Simulation summary

When pyroxene-type BiGaO₃ is calculated with r²SCAN, the energy above hull is 16 meV/atom, the cohesive energy is 4.41 eV/atom, the density is 7.79 g/cm³ and the formation energy with spin-orbit coupling is -1.593 eV/atom.
We ran r²SCAN on the (110) surface of neodymium metaphosphate (C222₁) (outermost layer NdO, subsurface 2 O) and found that its outer atoms move out from slab middle (O) is 0.01 Å and its outer atoms move out from slab middle (Nd) is -0.32 Å.
When the (102) surface of Zn₂Fe(PO₄)₂·4H₂O (P2₁/c) (outermost layer O, subsurface H) is calculated with r2SCAN+U, the outer atoms move out from slab middle (O) is -0.08 Å.
We ran r²SCAN on the (10-1) surface of ordered CuIn₀.₅Al₀.₅Se₀.₅S₁.₅ (P1) (outermost layer S, subsurface In, S and Al, from the bulk band edges) and found that its electron affinity is 4.35 eV.
When CeFeCl6 (C2/m) is calculated with r2SCAN+U+rVV10, the exfoliation energy is 13.2 meV/Å², the exfoliation energy is 62 meV/atom, the layer ionisation energy is 7.44 eV, the layer electron affinity is 6.64 eV and the layer thickness between outermost nuclei is 3.55 Å.
We ran r2SCAN+rVV10 with HSE06 band edges on Se on As's site in SrLaAsSe (R3m) (in the growth that favours it most) and found that its formation energy with Fermi level at valence band top (charge +1) is -1.12 eV and its formation energy with Fermi level at valence band top (charge 0) is 0.23 eV.
When the (0001) surface of Al3 Ge2 Pt1 Sc3 (P-62m) (outermost layer Al₃Ge₂, subsurface Sc₃Pt) is calculated with r²SCAN, the work function is 4.75 eV.
When the (10-14) surface of ScIn(BO3)2 (R-3) (ending in 2 O over ScInB2O2, from the bulk band edges) is calculated with r²SCAN, the electron affinity is 2.73 eV.
We ran HSE on Cu interstitial migration in strontium titanate (I4/mcm) (tetragonal, q = +1) and found that its migration barrier (in all three dimensions) is 1.15 eV.
When a Rb_Sm center in Mo2 O8 Rb1 Sm1 (Pbcn) is calculated with HSE (remark: further charges may be stable; 4f levels left out), the transition level above valence band (-1/-2) is 1.85 eV and the transition level below conduction band (-1/-2) is 3.25 eV.
We ran r²SCAN on the (102) surface of Hf1 Pt1 Sr1 (P4/nmm) (outermost layer Hf, subsurface Pt) and found that its work function is 3.02 eV.
We ran r2SCAN+U on a random alloy of LaV0.125Sc0.875O3 (Pnma) and found that its volume is 13.2 Å³ per atom.